Computed values

Compound & Symmetry & System & Functional & Remark & Result \\
\hline
Br-covered Pt(111) at a coverage of 15.0 Br atoms/nm², starting from the clean surface & - & reaction 1/2 Br2(g) → Br(surface), surface unit cell of 0.80 nm² & r2SCAN+rVV10 & this method missed its lab check; a rebuilt layer, which a real surface needn't reach; r2SCAN+rVV10's magnetism here may be an artefact & mean ΔE$_{rxn}$ from zero up to this coverage -1.07 eV; incremental reaction energy, averaged from 11.2 per nm² up to this coverage -0.67 eV \\
SiMe3F adsorbed on α-quartz SiO2(0001) with 9.7 geminal silanols per nm² & - & non-dissociative adsorption, θ = 0.70 nm⁻² & r2SCAN+rVV10 & - & energy cost of deforming the surface to its adsorbed geometry 0.04 eV; energy cost of distorting the adsorbate from its free geometry to its adsorbed geometry 0.01 eV; adsorbate-surface interaction energy E$_{int}$ at the adsorbed geometry -0.54 eV; nonlocal dispersion component of E$_{ads}$ -0.26 eV \\
aqueous conversion of [Cr(C2H4NO2)(H2O)4]²⁺ (octahedral, quartet, ligand bound by 1 amine N and 1 carboxyl O) to [Cr(C2H5NO2)(OH)(H2O)4]²⁺ (octahedral, quartet, ligand bound by 1 carboxyl O, protonated at amine N) & - & balanced by liquid water; ligand, in any protonation state: glycinate & ωB97M-V/SMD//B3LYP-D4 with no outer waters & not checked against measurements & ΔG⦵ at 25 °C 7.7 kJ mol⁻¹ \\
Al3Nb & I4/mmm & Al vacancy, the 4d Al site, D022 structure & RPBE + defect scattering theory & not checked against measurements; only the initial slope, as a whole at.% may add far less; may not be converged with the cell's size & Δρ$_{0}$,avg/c in the dilute limit 108 μΩ cm per at.% \\
Al & Fm$\bar{3}$m & randomly located oxygen interstitial defects (O_i), 12.0 defects per 100 lattice sites, static lattice, directionally averaged & r2SCAN + Kubo-Greenwood on PBEsol geometries & not checked against measurements & residual resistivity ρ$_{0}$ 36.1 μΩ·cm; ρ$_{res}$/c (c = defect concentration) 3.0 μΩ cm per % of sites \\
bare W(110) & - & MoOCl4 adsorbed on a full inhibitor layer of acetic acid (bound by AcOH → C2H3O2* + ½ H2; 7.4 per nm²), less one molecule per cell,, 1.48 nm² cell & optB88-vdW//r2SCAN+rVV10 & not checked against measurements; the adsorbed precursor is ionized, so this holds only at about one per cell & adsorption energy of the intact molecule, negative when bound -2.29 eV \\
L12 TiIr3 & Pm-3m & (001) top surface, current along [100], single crystal with fully diffuse surfaces & r2SCAN + a Boltzmann size-effect model & not checked against measurements; its bulk resistivity comes from a calculation that missed its lab check & ρ$_{film}$ (5 nm, 295 K) 22.3 μΩ·cm; ρ$_{film}$ (10 nm, 295 K) 17.5 μΩ·cm; ρ$_{film}$ (20 nm, 295 K) 14.9 μΩ·cm \\
amorphous SiO$_{2}$ with one added Ag atom & - & defect charge +2, E$_{F}$ at mid-gap, mean over cells (lowest-energy site in each) & r²SCAN & not checked against measurements; a learned potential made the glass; an electronic state is unsure & solution energy relative to bulk Ag 5.75 eV; incorporation energy relative to an isolated Ag atom 2.88 eV \\
AlN (wurtzite), Sc content 16.7% of cation sites & - & (0001) growth plane, +2% biaxial strain, one quasi-random Al$_{40}$Sc$_{8}$N$_{48}$ simulation cell, free of domain walls & GGA-PBEsol & not checked against measurements & 33 component of the piezoelectric stress tensor e 2.72 C m⁻²; 31 component of the piezoelectric stress tensor e -0.65 C m⁻²; 15 component of the piezoelectric stress tensor e -0.17 C m⁻²; e$_{31}$,f -2.25 C m⁻² \\
Cu & - & vacancy-mediated vanadium diffusion on the Cu sublattice, path: the lowest for long-range travel & r²SCAN & the same calculation in PBEsol missed its lab check & migration volume (positive if pressure raises the barrier) 1.7 Å3; lowest slope of migration energy vs. tensile biaxial strain in the (111) plane among hop orientations -28 meV/%; strain derivative of the migration barrier for biaxial strain in the (111) plane (tensile positive), maximum over orientations -17 meV/%; lower limit over orientations of the slope of hopping barrier versus tensile strain, uniaxial loading along [100] -62 meV/%; largest (most positive) strain coefficient of the migration energy among orientations, under uniaxial tension along [100] 37 meV/% \\
gas-phase reaction In(allyl)Me2 → InMe2 + allyl & - & - & PBE0-D3(BJ) & not checked against measurements & reaction enthalpy for bond cleavage at 298 K 192.2 kJ mol⁻¹; entropy of reaction, ΔS$_{rxn}$ (T = 298 K, P = 1 bar) 158 J/(mol K) \\
adsorption system of CF$_{3}$COOH on hydroxylated TiO$_{2}$(001) (anatase), 4.7 terminal OH nm^-2 & - & non-dissociative adsorption, θ = 0.78 nm⁻² & r2SCAN+rVV10 & the real surface's reconstruction is left out & energy cost of deforming the surface to its adsorbed geometry 0.42 eV; energy cost of distorting the adsorbate from its free geometry to its adsorbed geometry 0.21 eV; adsorbate-surface interaction energy E$_{int}$ at the adsorbed geometry -1.60 eV; nonlocal dispersion component of E$_{ads}$ -0.21 eV \\
the gas-phase dissociative electron attachment e⁻ + GeMe3Cl → GeMe2Cl + CH3⁻ & - & - & ωB97M-V//ωB97X-D3(BJ) & not checked against measurements & thermochemical threshold at 0 K 3.35 eV \\
isolated neutral Zn–Nb atom pair & - & most stable electronic state found within the spin-unrestricted approach & scalar-relativistic Hartree-Fock & unlike r2SCAN's & net number of unpaired electrons at 0.45 Å 3; net number of unpaired electrons at 0.7 Å 5; net number of unpaired electrons at 0.8 Å 5; net number of unpaired electrons at 0.9 Å 5; net number of unpaired electrons at 1 Å 5; net number of unpaired electrons at 1.1 Å 5 \\
interstitial O$_{2}$ molecule in amorphous In-Ga-Zn oxide (In:Ga:Zn = 1:3:6) & - & adjacent to a void, where the charge 0 state is a triplet O$_{2}$ molecule with no metal bound to either O, Fermi energy at the conduction band edge, relative to gaseous O$_{2}$ & DD-PBE0 & a learned potential made the glass; not checked against measurements, and a related check on crystals missed; without dispersion; one site in one model; includes a lasting rearrangement of the glass & defect formation energy, q = -1 -0.35 eV; defect formation energy, q = -2 -1.53 eV \\
AlN (wurtzite), Li content 8.33% and Si content 16.7% of cation sites & - & σ = 0, single SQS configuration, Al$_{36}$Si$_{8}$Li$_{4}$N$_{48}$ & HSE & this method missed its lab check & computed E$_{g}$ (counting any defect levels) 3.84 eV \\